At the r2SCAN level, the (100) surface of Sc2Cu2Zn (P4/mbm) (10.5 Å film) shows a density of states within about 0.2 eV of the Fermi level of 0.767 states/eV per atom.
At the r2SCAN+rVV10 level, the (111) surface of Ni2B (Fm-3m) (8.3 Å film) shows a density of states within about 0.2 eV of the Fermi level of 0.366 states/eV per atom.